zirconium vanadium silicide ZrVSi (P4/nmm, no. 129) | r²SCAN | G: 78.2 GPa | Young's modulus: 202 GPa
Sr3Co2O5Cl2 (I4/mmm) | r²SCAN | theoretical density: 4.82 g/cm³ | energy above the lowest-energy combination of other phases: 51 meV/atom | cohesive energy of the solid: 4.92 eV per atom